Simulation summary

Calculations on InGa3As2P2 (space group Amm2) with r2SCAN+D4 yield a volume of 22.6 Å³/atom.

Calculations on CoAg2SnTe4 (space group I-42m, No. 121) with PBEsol+DMFT (remark: not the ground state) yield a largest lasting moment of a d shell in the paramagnet of 1.869 μB and a largest instantaneous moment of a d shell of 2.015 μB.